| Formula | Space group | System | Method | Remark | Result |
|---|---|---|---|---|---|
| L10 ZnNi | - | - | r2SCAN | - | density of states within about 0.2 eV of the Fermi level 0.286 states/eV per atom; mean Fermi velocity 7.726 10⁵ m/s |
| ordered PtPdGe0.5Si1.5 | Pm, No. 6 | -4.5% biaxial strain in the (001) plane | SCAN | - | density of states within about 0.2 eV of the Fermi level 0.286 states/eV per atom |
| LuCo3B2 | P6/mmm | on the lattice of ScCo3B2 | WC | - | density of states within about 0.2 eV of the Fermi level 0.538 states/eV per atom; largest spin moment on one atom 0.000 μB |
| fluorite-type CoSi2 | Fm-3m | -2.25% biaxial strain in the (110) plane, other dimensions held | vdW-DF2 | - | density of states within about 0.2 eV of the Fermi level 0.364 states/eV per atom; mean Fermi velocity 7.098 10⁵ m/s; energy relative to the unstrained cell 15.03 meV/atom; mean in-plane stress, positive in tension -8.273 GPa |
| CoP (cobalt monophosphide) | P63/mmc, No. 194 | - | LDA | - | density of states within about 0.2 eV of the Fermi level 0.514 states/eV per atom; mean Fermi velocity 5.285 10⁵ m/s; energy relative to the Pnma structure 97.68 meV/atom |
| Nb2Zr3C5 | I4/mmm, No. 139 | on the lattice of Ta3Nb2C5 | WC | - | density of states within about 0.2 eV of the Fermi level 0.285 states/eV per atom |
| V3Cr3Ga2 | Pmm2 | +1.12% shear strain between [001] and [010] | PBE | - | density of states within about 0.2 eV of the Fermi level 1.030 states/eV per atom; energy relative to the unstrained cell 0.335 meV/atom; shear stress 0.749 GPa |
| ordered Ba0.5Ca0.5NbO3 | P4/mmm, No. 123 | -4.5% biaxial strain in the (001) plane, other dimensions held | revPBE | doubtful | density of states within about 0.2 eV of the Fermi level 0.239 states/eV per atom |
| BiInCo4 | P-6m2, No. 187 | at 6 GPa | PBEsol | - | density of states within about 0.2 eV of the Fermi level 1.599 states/eV per atom; spin polarisation near the Fermi level -55.79 %; largest spin moment on one atom 1.049 μB |
| VWSi | I4mm, No. 107 | - | PBE | - | density of states within about 0.2 eV of the Fermi level 0.822 states/eV per atom; mean Fermi velocity 3.647 10⁵ m/s |
| FeMgO2 | R-3m, No. 166 | - | SCAN | - | density of states within about 0.2 eV of the Fermi level 0.433 states/eV per atom; mean Fermi velocity 2.000 10⁵ m/s; spin polarisation near the Fermi level -100 %; largest spin moment on one atom 3.640 μB |
| CuS | Fm-3m | - | PBE | - | density of states within about 0.2 eV of the Fermi level 0.506 states/eV per atom; mean Fermi velocity 7.783 10⁵ m/s |